First-principles data

ScHf2Zr4 (R-3m, No. 166) / DFT (PBEsol) / volume 22.4 Å³/atom
Nb2SnPb3 (Fdd2, No. 43) / HSE06 hybrid DFT / volume 23.5 Å³/atom
TiNb2Zn6 (P6/mmm, No. 191) / r2SCAN meta-GGA / volume 15.1 Å³/atom
Zr2GaSe4 (P2/m, No. 10) / DFT (PBEsol) / volume 25.1 Å³/atom
Ba2CoVO6 (Fm-3m, No. 225) / WC (remark: doubtful: the run may have ended in a false, metastable or unconverged electronic or spin state) / volume 12.1 Å³/atom
ordered Hf0.5Zr1.5Ni3 (Cm, No. 8) / r2SCAN meta-GGA / volume 15.1 Å³/atom
calcium selenide (CaSe) (P6_3/mmc, No. 194) / DFT (PBEsol) / volume 25.7 Å³/atom
Mg5Ni (P4/mmm, No. 123) / PET-OMat-S (machine-learned potential) / volume 19.6 Å³/atom